Calculated properties

When the gas-phase reaction SiCl(CH3)3 + SiH3OSiOSiH3 → Si(CH3)3(SiCl(OSiH3)2) (second reactant: a molecular model of a twofold Si, which is a silylene; surface modeled: silica) is calculated with transition-state theory with Eckart tunneling on r²SCAN-D4//ωB97X-D3(BJ) (remark: not checked against measurements), the base-10 logarithm of the limiting high-pressure rate constant k_∞ in cm³ molecule⁻¹ s⁻¹ at 300 °C is -19.4.